Simulation summary

According to RPBE, Cl substituting for Mo at the (211) twin boundary in C11b MoSi2 (one solute atom per 0.85 nm²) (remark: not checked against measurements; the solute relaxes over 1 Å off that site) has an E_seg,min (from a substitutional site in bulk MoSi2, negative if bound) of -2.28 eV.